Calculated properties

HSE gives orthorhombic Au3 Cu5 (space group Cmmm) (at 12 GPa) (remark: without LO-TO splitting) a highest zone-center phonon of 234 cm⁻¹.
mBEEF gives AsP3Te6 (space group Cm) (remark: doubtful: it includes the strain energy of another functional's geometry) an energy of mixing from As2Te3 and P2Te3 in the C2/m structure of 10.59 meV/atom.
HSE gives monoclinic Be1 Ca1 Se2 (space group Cm) a calculated smallest direct gap of 2.838 eV.
optB88-vdW gives tetragonal Al1 Ge5 Ni4 Rh2 (space group I4/mmm) (remark: doubtful: it includes the strain energy of another functional's geometry) a formation energy of -0.17 eV per atom.
vdW-DF-cx gives trigonal N6 Ti2 V1 Zr3 (space group P$\bar{3}$m1) (at the lattice parameters of HfZr$_3$Ti$_2$N$_6$) a density of states within about 0.4 eV of the Fermi level of 0.518 states/eV per atom.
LDA predicts that SnPbSi (space group P-3m1) has a density of states within about 0.2 eV of the Fermi level of 0.257 states/eV per atom, a shear modulus (Hill average) of 15.40 GPa, a Young's modulus (Hill average) of 41.39 GPa, an elastic constant C11 of 59.94 GPa, an elastic constant C12 of 36.24 GPa and an elastic constant C13 of 30.58 GPa.
r²SCAN predicts that monoclinic lithium triniobate (LiNb$_3$O$_8$) (space group Cm) (at 8 GPa) has a lattice constant a of 12.69 Å, a lattice constant b of 3.793 Å, a lattice constant c of 6.579 Å, a density of 4.561 g/cm³, a mean distance to the nearest neighbour of 1.856 Å and a shortest distance from Li to its first shell of neighbours of 1.810 Å.
SevenNet-0 (machine-learned potential) predicts that hexagonal Hf5 O6 Zr1 (space group P$\bar{6}$) has a lowest optical phonon at the zone centre (negative if imaginary) of 82.73 cm⁻¹.